Relaxed structures from a DFT study of V on W's site at the ⟨100⟩ edge dislocation in W (Im-3m)

They can include metastable forms and reference structures, such as a clean host or a free molecule. Learned potentials proposed many of the starting structures, and made any amorphous part.

The defect in the dipole's cell (VW587), relaxed in PBEsol with the first 384 atoms held:
588
Lattice="33.445 0 0 0.0809 31.2054 2.2307 0 0 8.9226" pbc="T T T"
W 2.45 0.112 2.232
W 15.821 0.064 2.232
W 5.795 0.27 2.232
W 12.425 0.322 2.232
W 9.115 0.389 2.233
W 17.658 2.068 2.232
W 0.664 2.185 2.232
W 3.999 2.333 2.232
W 14.274 2.309 2.232
W 7.396 2.539 2.232
W 10.779 2.627 2.232
W 22.636 4.068 2.231
W 25.859 4.076 2.231
W 19.402 4.161 2.232
W 29.096 4.163 2.231
W 16.137 4.323 2.232
W 32.348 4.284 2.231
W 2.171 4.414 2.232
W 12.809 4.541 2.233
W 5.481 4.56 2.232
W 8.957 4.834 2.232
W 21.084 6.326 2.231
W 24.266 6.288 2.231
W 27.449 6.329 2.231
W 17.896 6.437 2.232
W 30.641 6.422 2.231
W 0.392 6.541 2.232
W 14.69 6.59 2.232
W 3.595 6.667 2.232
W 11.393 6.681 2.233
W 6.807 6.814 2.232
W 22.718 8.534 2.231
W 25.854 8.534 2.232
W 19.59 8.608 2.232
W 28.993 8.598 2.231
W 16.487 8.743 2.232
W 32.126 8.707 2.232
W 1.792 8.837 2.232
W 13.454 8.913 2.232
W 4.85 8.987 2.232
W 7.802 9.185 2.233
W 10.563 9.183 2.232
W 21.205 10.814 2.231
W 24.3 10.77 2.231
W 27.401 10.803 2.231
W 18.135 10.932 2.232
W 30.495 10.9 2.231
W 0.12 11.032 2.232
W 15.109 11.109 2.232
W 3.159 11.185 2.232
W 12.132 11.34 2.232
W 6.156 11.366 2.233
W 9.147 11.52 2.232
W 22.769 13.034 2.231
W 25.846 13.027 2.231
W 19.71 13.134 2.232
W 28.918 13.105 2.231
W 31.969 13.237 2.232
W 16.683 13.304 2.232
W 1.557 13.392 2.232
W 13.679 13.516 2.232
W 4.576 13.559 2.232
W 7.603 13.698 2.233
W 10.657 13.694 2.232
W 18.22 15.505 2.232
W 33.437 15.603 2.232
W 15.21 15.702 2.232
W 3.022 15.76 2.233
W 6.063 15.893 2.233
W 9.124 15.944 2.233
W 12.184 15.875 2.233
W 1.46 17.969 2.232
W 4.512 18.101 2.233
W 13.72 18.072 2.232
W 7.584 18.179 2.233
W 10.661 18.172 2.233
W 2.935 20.306 2.233
W 6.028 20.403 2.233
W 9.13 20.437 2.233
W 12.224 20.392 2.233
W 4.436 22.608 2.233
W 13.839 22.598 2.232
W 7.576 22.673 2.232
W 10.712 22.672 2.233
W 2.789 24.784 2.233
W 5.981 24.877 2.233
W 9.164 24.918 2.233
W 12.345 24.88 2.233
W 4.334 27.044 2.233
W 14.027 27.045 2.232
W 7.571 27.131 2.233
W 10.794 27.138 2.233
W 2.628 29.161 2.232
W 5.926 29.295 2.233
W 12.462 29.318 2.232
W 9.198 29.371 2.233
W 0.782 0.036 4.463
W 4.119 0.189 4.463
W 14.101 0.205 4.463
W 7.46 0.346 4.463
W 10.766 0.388 4.463
W 32.454 2.115 4.462
W 15.971 2.182 4.463
W 2.324 2.257 4.463
W 5.684 2.424 4.463
W 12.457 2.529 4.462
W 9.075 2.605 4.463
W 21.022 4.102 4.462
W 24.245 4.059 4.462
W 27.475 4.113 4.462
W 17.77 4.238 4.462
W 30.719 4.221 4.462
W 0.532 4.348 4.462
W 14.488 4.428 4.463
W 3.808 4.481 4.462
W 7.179 4.674 4.463
W 10.594 4.912 4.462
W 22.674 6.297 4.462
W 25.855 6.3 4.462
W 19.489 6.374 4.462
W 29.042 6.37 4.462
W 16.29 6.512 4.463
W 32.237 6.48 4.462
W 1.988 6.603 4.462
W 5.187 6.731 4.463
W 13.061 6.655 4.463
W 8.479 6.904 4.462
W 24.284 8.525 4.462
W 21.151 8.563 4.462
W 27.423 8.559 4.462
W 30.56 8.65 4.462
W 18.032 8.67 4.462
W 0.24 8.77 4.463
W 14.951 8.826 4.463
W 3.329 8.908 4.463
W 11.968 9.009 4.462
W 6.335 9.067 4.464
W 9.197 9.36 4.463
W 22.75 10.782 4.462
W 25.85 10.777 4.462
W 28.95 10.845 4.462
W 19.666 10.865 4.462
W 16.614 11.014 4.463
W 32.033 10.962 4.462
W 1.644 11.107 4.463
W 13.614 11.212 4.463
W 4.661 11.273 4.463
W 7.637 11.475 4.463
W 10.658 11.481 4.463
W 24.307 13.019 4.462
W 21.236 13.073 4.462
W 27.384 13.057 4.462
W 18.192 13.211 4.462
W 30.446 13.166 4.462
W 0.043 13.313 4.463
W 15.179 13.408 4.463
W 3.068 13.475 4.463
W 6.085 13.639 4.463
W 12.176 13.619 4.463
W 9.13 13.722 4.463
W 31.923 15.524 4.463
W 16.715 15.603 4.463
W 1.507 15.683 4.463
W 4.54 15.831 4.463
W 13.7 15.797 4.463
W 7.59 15.933 4.464
W 10.656 15.926 4.463
W 2.984 18.04 4.463
W 15.238 17.995 4.463
W 12.194 18.133 4.463
W 6.046 18.15 4.464
W 9.123 18.187 4.464
W 13.764 20.341 4.463
W 4.48 20.361 4.463
W 7.579 20.429 4.463
W 10.68 20.424 4.464
W 2.869 22.557 4.463
W 6.007 22.647 4.463
W 12.279 22.643 4.463
W 9.146 22.681 4.463
W 4.387 24.836 4.464
W 13.94 24.833 4.463
W 7.574 24.906 4.463
W 10.756 24.91 4.463
W 2.711 26.986 4.463
W 5.955 27.093 4.463
W 9.185 27.148 4.463
W 12.408 27.104 4.463
W 4.28 29.231 4.463
W 14.113 29.237 4.463
W 7.566 29.345 4.463
W 10.829 29.363 4.463
W 2.45 0.112 6.693
W 15.821 0.064 6.694
W 5.795 0.27 6.694
W 12.425 0.322 6.694
W 9.115 0.389 6.694
W 17.658 2.068 6.693
W 0.664 2.185 6.693
W 3.999 2.333 6.693
W 14.274 2.309 6.694
W 7.396 2.539 6.694
W 10.779 2.627 6.694
W 22.636 4.068 6.693
W 25.859 4.076 6.693
W 19.402 4.161 6.693
W 29.096 4.163 6.693
W 16.137 4.323 6.693
W 32.348 4.284 6.693
W 2.171 4.414 6.693
W 12.809 4.541 6.694
W 5.481 4.56 6.694
W 8.957 4.834 6.694
W 21.084 6.326 6.693
W 24.266 6.288 6.693
W 27.449 6.329 6.693
W 17.896 6.437 6.693
W 30.641 6.422 6.693
W 0.392 6.541 6.693
W 14.69 6.59 6.693
W 3.595 6.667 6.693
W 11.393 6.681 6.694
W 6.807 6.814 6.693
W 22.718 8.534 6.693
W 25.854 8.534 6.693
W 19.59 8.608 6.693
W 28.993 8.598 6.693
W 16.487 8.743 6.693
W 32.126 8.707 6.693
W 1.792 8.837 6.693
W 13.454 8.913 6.693
W 4.85 8.987 6.694
W 7.802 9.185 6.694
W 10.563 9.183 6.694
W 21.205 10.814 6.693
W 24.3 10.77 6.692
W 27.401 10.803 6.693
W 18.135 10.932 6.693
W 30.495 10.9 6.693
W 0.12 11.032 6.693
W 15.109 11.109 6.693
W 3.159 11.185 6.693
W 12.132 11.34 6.693
W 6.156 11.366 6.694
W 9.147 11.52 6.694
W 22.769 13.034 6.693
W 25.846 13.027 6.693
W 19.71 13.134 6.693
W 28.918 13.105 6.693
W 31.969 13.237 6.693
W 16.683 13.304 6.693
W 1.557 13.392 6.693
W 13.679 13.516 6.694
W 4.576 13.559 6.694
W 7.603 13.698 6.694
W 10.657 13.694 6.694
W 18.22 15.505 6.693
W 33.437 15.603 6.694
W 15.21 15.702 6.693
W 3.022 15.76 6.694
W 6.063 15.893 6.694
W 9.124 15.944 6.694
W 12.184 15.875 6.694
W 1.46 17.969 6.694
W 4.512 18.101 6.694
W 13.72 18.072 6.694
W 7.584 18.179 6.694
W 10.661 18.172 6.694
W 2.935 20.306 6.694
W 6.028 20.403 6.694
W 9.13 20.437 6.694
W 12.224 20.392 6.694
W 4.436 22.608 6.694
W 13.839 22.598 6.694
W 7.576 22.673 6.694
W 10.712 22.672 6.694
W 2.789 24.784 6.694
W 5.981 24.877 6.694
W 9.164 24.918 6.694
W 12.345 24.88 6.694
W 4.334 27.044 6.694
W 14.027 27.045 6.694
W 7.571 27.131 6.694
W 10.794 27.138 6.694
W 2.628 29.161 6.694
W 5.926 29.295 6.694
W 12.462 29.318 6.694
W 9.198 29.371 6.694
W 0.782 0.036 8.924
W 4.119 0.189 8.924
W 14.101 0.205 8.925
W 7.46 0.346 8.925
W 10.766 0.388 8.925
W 32.454 2.115 8.924
W 15.971 2.182 8.924
W 2.324 2.257 8.924
W 5.684 2.424 8.925
W 12.457 2.529 8.924
W 9.075 2.605 8.925
W 21.022 4.102 8.924
W 24.245 4.059 8.924
W 27.475 4.113 8.924
W 17.77 4.238 8.924
W 30.719 4.221 8.924
W 0.532 4.348 8.924
W 14.488 4.428 8.925
W 3.808 4.481 8.924
W 7.179 4.674 8.924
W 10.594 4.912 8.924
W 22.674 6.297 8.924
W 25.855 6.3 8.924
W 19.489 6.374 8.924
W 29.042 6.37 8.923
W 16.29 6.512 8.924
W 32.237 6.48 8.924
W 1.988 6.603 8.924
W 5.187 6.731 8.925
W 13.061 6.655 8.925
W 8.479 6.904 8.924
W 24.284 8.525 8.924
W 21.151 8.563 8.924
W 27.423 8.559 8.924
W 30.56 8.65 8.924
W 18.032 8.67 8.924
W 0.24 8.77 8.924
W 14.951 8.826 8.924
W 3.329 8.908 8.924
W 11.968 9.009 8.924
W 6.335 9.067 8.925
W 9.196 9.36 8.925
W 22.75 10.782 8.924
W 25.85 10.777 8.924
W 28.95 10.845 8.924
W 19.666 10.865 8.924
W 16.614 11.014 8.925
W 32.033 10.962 8.924
W 1.644 11.107 8.925
W 13.614 11.212 8.924
W 4.661 11.273 8.925
W 7.637 11.475 8.925
W 10.658 11.481 8.925
W 24.307 13.019 8.924
W 21.236 13.073 8.924
W 27.384 13.057 8.924
W 18.192 13.211 8.924
W 30.446 13.166 8.924
W 0.043 13.313 8.925
W 15.179 13.408 8.924
W 3.068 13.475 8.924
W 6.085 13.639 8.925
W 12.176 13.619 8.925
W 9.13 13.722 8.925
W 31.923 15.524 8.924
W 16.715 15.603 8.924
W 1.507 15.683 8.924
W 4.54 15.831 8.924
W 13.7 15.797 8.924
W 7.59 15.933 8.924
W 10.656 15.926 8.924
W 2.984 18.04 8.924
W 15.238 17.995 8.924
W 12.194 18.133 8.924
W 6.046 18.15 8.924
W 9.123 18.187 8.924
W 13.764 20.341 8.924
W 4.48 20.361 8.924
W 7.579 20.429 8.924
W 10.68 20.424 8.924
W 2.869 22.557 8.924
W 6.007 22.647 8.924
W 12.279 22.643 8.924
W 9.146 22.681 8.924
W 4.387 24.836 8.924
W 13.94 24.833 8.924
W 7.574 24.906 8.924
W 10.756 24.91 8.924
W 2.711 26.986 8.924
W 5.955 27.093 8.924
W 9.185 27.148 8.924
W 12.408 27.104 8.924
W 4.28 29.231 8.924
W 14.113 29.237 8.924
W 7.566 29.345 8.924
W 10.829 29.363 8.924
W 24.233 1.836 2.231
W 20.968 1.889 2.232
W 27.503 1.909 2.231
W 30.801 2.043 2.232
W 21.246 15.332 2.231
W 24.306 15.264 2.231
W 27.367 15.315 2.231
W 30.407 15.447 2.231
W 22.774 17.516 2.23
W 25.827 17.511 2.231
W 28.853 17.648 2.231
W 19.752 17.691 2.231
W 31.872 17.815 2.232
W 16.747 17.903 2.232
W 24.285 19.693 2.231
W 27.274 19.841 2.231
W 21.299 19.865 2.23
W 30.271 20.021 2.232
W 18.321 20.097 2.232
W 33.31 20.175 2.232
W 15.295 20.275 2.232
W 22.868 22.02 2.232
W 25.631 22.028 2.23
W 28.581 22.219 2.232
W 19.977 22.292 2.232
W 31.638 22.37 2.232
W 1.303 22.499 2.232
W 16.943 22.464 2.232
W 26.625 24.393 2.233
W 22.04 24.516 2.234
W 29.836 24.539 2.232
W 18.743 24.617 2.232
W 33.038 24.666 2.232
W 15.534 24.77 2.232
W 24.443 26.361 2.216
W 27.941 26.641 2.23
W 20.63 26.661 2.234
W 31.256 26.792 2.232
W 1.081 26.923 2.232
W 17.297 26.883 2.232
W 22.646 28.589 2.237
W 26.022 28.656 2.229
W 19.161 28.897 2.231
W 29.423 28.869 2.231
W 32.763 29.021 2.232
W 15.773 29.138 2.232
W 24.313 30.818 2.232
W 21.003 30.889 2.231
W 27.63 30.93 2.23
W 17.609 31.142 2.232
W 30.976 31.092 2.232
W 22.602 1.845 4.463
W 25.863 1.859 4.462
W 19.317 1.97 4.462
W 29.148 1.974 4.463
W 22.774 15.281 4.462
W 25.839 15.273 4.462
W 19.73 15.409 4.462
W 28.889 15.375 4.462
W 24.3 17.486 4.462
W 21.255 17.587 4.462
W 27.344 17.567 4.462
W 30.362 17.732 4.462
W 18.251 17.799 4.462
W 33.387 17.894 4.462
W 22.773 19.725 4.462
W 25.794 19.731 4.462
W 28.77 19.934 4.462
W 19.816 19.993 4.462
W 31.786 20.1 4.462
W 1.396 20.244 4.463
W 16.815 20.193 4.462
W 24.234 21.85 4.462
W 27.094 22.134 4.462
W 21.462 22.191 4.463
W 30.1 22.299 4.462
W 18.479 22.38 4.462
W 33.189 22.437 4.463
W 15.398 22.537 4.463
W 24.938 24.309 4.463
W 20.37 24.547 4.462
W 28.231 24.474 4.462
W 31.438 24.604 4.463
W 1.192 24.727 4.463
W 17.14 24.695 4.463
W 22.813 26.309 4.463
W 26.239 26.532 4.463
W 29.615 26.723 4.463
W 18.948 26.777 4.462
W 32.896 26.859 4.463
W 15.662 26.968 4.463
W 24.348 28.598 4.462
W 20.966 28.684 4.463
W 27.74 28.778 4.462
W 31.101 28.948 4.462
W 17.462 29.024 4.462
W 0.974 29.091 4.463
W 22.662 30.824 4.462
W 25.967 30.856 4.462
W 19.327 31.003 4.462
W 29.307 31.014 4.462
W 32.645 31.169 4.462
W 24.233 1.835 6.693
W 20.967 1.89 6.693
W 27.503 1.909 6.693
W 30.8 2.043 6.693
W 21.246 15.332 6.693
W 24.306 15.264 6.693
W 27.367 15.315 6.693
W 30.407 15.447 6.693
W 22.774 17.516 6.694
W 25.827 17.511 6.693
W 28.853 17.648 6.693
W 19.752 17.691 6.693
W 31.872 17.815 6.693
W 16.747 17.902 6.693
W 24.285 19.693 6.693
W 27.274 19.841 6.693
W 21.299 19.865 6.695
W 30.271 20.021 6.693
W 18.321 20.097 6.693
W 33.31 20.175 6.693
W 15.295 20.275 6.693
W 22.868 22.019 6.692
W 25.631 22.027 6.693
W 28.581 22.219 6.693
W 19.977 22.292 6.693
W 31.638 22.37 6.693
W 1.303 22.499 6.693
W 16.943 22.464 6.693
W 26.625 24.392 6.692
W 22.04 24.515 6.689
W 29.836 24.539 6.694
W 18.742 24.616 6.694
W 33.038 24.666 6.693
W 15.534 24.77 6.694
W 24.444 26.361 6.709
W 27.941 26.641 6.694
W 20.63 26.661 6.69
W 31.255 26.792 6.694
W 1.081 26.923 6.693
W 17.297 26.883 6.693
W 22.646 28.589 6.687
W 26.022 28.657 6.695
W 19.161 28.897 6.693
W 29.423 28.869 6.694
W 32.763 29.021 6.693
W 15.772 29.138 6.693
W 24.313 30.818 6.692
W 21.003 30.889 6.693
W 27.63 30.931 6.694
W 17.609 31.142 6.693
W 30.976 31.092 6.693
W 22.602 1.845 8.923
W 25.863 1.859 8.923
W 19.316 1.97 8.924
W 29.148 1.973 8.923
W 22.774 15.282 8.923
W 25.839 15.275 8.923
W 19.731 15.411 8.924
W 28.889 15.376 8.923
W 24.3 17.49 8.923
W 21.257 17.592 8.923
W 27.343 17.571 8.923
W 30.361 17.733 8.924
W 18.252 17.799 8.924
W 33.387 17.894 8.924
W 22.782 19.744 8.923
W 25.79 19.745 8.923
W 28.769 19.935 8.924
W 19.817 19.994 8.924
W 31.786 20.1 8.924
W 1.396 20.244 8.924
W 16.816 20.193 8.924
W 24.238 21.893 8.923
W 27.095 22.145 8.923
W 21.464 22.196 8.924
W 30.103 22.298 8.924
W 18.479 22.381 8.924
W 33.19 22.437 8.924
W 15.398 22.537 8.924
V 24.996 24.277 8.924
W 20.374 24.548 8.923
W 28.239 24.473 8.923
W 31.441 24.603 8.924
W 1.192 24.727 8.924
W 17.141 24.696 8.924
W 22.77 26.35 8.924
W 26.208 26.491 8.924
W 29.616 26.723 8.924
W 18.952 26.777 8.923
W 32.896 26.859 8.924
W 15.662 26.969 8.924
W 24.344 28.598 8.923
W 20.969 28.686 8.924
W 27.725 28.765 8.923
W 31.1 28.948 8.924
W 17.462 29.024 8.924
W 0.974 29.091 8.924
W 22.662 30.822 8.923
W 25.966 30.855 8.924
W 19.326 31.004 8.924
W 29.303 31.011 8.924
W 32.644 31.17 8.924
